Computed values

[r²SCAN] β-Ga2O3 (C2/m) with V on 1.67% of the Ga sites (6.3×10²⁰ cm⁻³), periodic array of neutral dopants, site beside 6 O, at the undoped r2SCAN lattice, no spin-orbit coupling (remark: not checked against measurements): average energy of the next-to-lowest majority-spin V d band within the conduction band, from the valence band edge = 5.65 eV, lower band edge of the next-to-lowest majority-spin V d level inside the conduction band, above E_V = 5.35 eV, upper edge of the second-lowest majority-spin V d resonance in the conduction band relative to the VBM = 5.97 eV, occupation of the second-lowest majority-spin V d level in the CB = 0.0 %, fraction of the second-lowest majority-spin V d conduction-band state localized on V = 44 %